Simulation summary

Y5Se2S5 [C2/m]; PBEsol; calculated bandgap: 0.00 eV
tetragonal YOCl; HSE06; calculated bandgap: 6.42 eV
Hf4LaBa2TlO12 [Pm]; evGW0; calculated bandgap: 5.35 eV
LaLi3N2 [Pmc21]; r2SCAN; calculated bandgap: 1.74 eV
GdIn17As6Se36 [P1]; r2SCAN+rVV10; calculated bandgap: 0.84 eV
Al2O3 [Pbcn]; HSE06; calculated bandgap: 7.50 eV; vs measured: Al2O3 (phase not stated): band gap 8.8 eV (direct)
rock salt CdS [Fm-3m]; HSE06; calculated bandgap: 1.24 eV; vs measured: CdS (greenockite, P63mc): band gap 2.4 eV
Rb2Na4Ba6Sr3Te12 [P4/mmm]; G0W0 with spin-orbit coupling; calculated bandgap: 2.85 eV